First-principles data

| compound | system | theory | remark | result |
|---|---|---|---|---|
| S at the symmetric [1$\bar{1}$00] tilt grain boundary with (11$\bar{2}$2) boundary plane in hcp Ru | Γ = 1/0.95 atoms/nm² | RPBE | the same calculation in r2SCAN missed its lab check | lowest segregation energy, referenced to a substitutional site in bulk Ru (negative values favour segregation) -0.82 eV |
| interfacial Al at coincident Ru(0001)/w-AlN(000$\bar{1}$) (N-terminated) | substitutional at the Ru site under greatest compression, 0.76 nm² per solute, 4:3 supercell matching, rotation 30°, in-plane strain in AlN of 0.5% and 0.5% | r²SCAN | not checked against measurements; an idealized interface, with no sites tried inside the AlN | segregation energy relative to a substitutional site in bulk Ru (negative = favorable segregation) 0.28 eV |
| interfacial Ga at coincident Ru(0001)/low-quartz SiO$_2$(0001) (O-terminated) | substitutional at the Ru site under greatest compression, 0.82 nm² per solute, 13:4 supercell matching, rotation 13.9°, in-plane strain in SiO$_2$ of -0.9% and -0.9% | r²SCAN | not checked against measurements; an idealized interface, with no sites tried inside the SiO2 | segregation energy relative to a substitutional site in bulk Ru (negative = favorable segregation) -0.82 eV |